Computed values

ordered Na0.5Li0.5VSe2 in C2/m / HSE / calculated band gap: 0.77 eV
strontium trisulfide in Aea2, (010) slab, film thickness 12.1 Å / HISS / calculated band gap: 2.71 eV